Computed values

Within ωB97X-D3(BJ), the gas-phase ligand exchange Nb((CH3)3CN)(N(CH3)2)3 + Si2H6 → NbH((CH3)3CN)(N(CH3)2)2 + CH3N(CH3)SiH2SiH3 is found to have a Nb–N interatomic distance for the bond that reacts in the first reactant of 2.00 Å, a MBO(Nb–N) for the reacting bond in the first reactant of 0.85, a Hirshfeld charge of Nb in the first reactant of 0.78 e, a length of the reacting Si–H bond in the second reactant of 1.49 Å, a Si–H Mayer bond order in the second reactant (reacting bond) of 0.95 and a Hirshfeld partial charge on Si at the reaction site of the second reactant of 0.2 e.
Within ωB97X-D3(BJ), the reactant complex of the gas-phase protolysis Nb(N(CH3)2)5 + CH3CH(CH3)OH → Nb(CH3CH(CH3)O)(N(CH3)2)4 + HN(CH3)2 (multiplicity: singlet) is found to have a d(Nb–N) for the bond broken by the reaction of 2.06 Å, a Mayer bond order for the niobium–nitrogen bond that undergoes cleavage in the reaction of 0.80, a d(H–O) for the bond broken by the reaction of 0.96 Å, a Mayer bond order for the hydrogen–oxygen bond that undergoes cleavage in the reaction of 0.93, a niobium–oxygen distance for the bond that the reaction forms of 2.50 Å and a Mayer bond order of the new Nb–O bond made by the reaction of 0.21.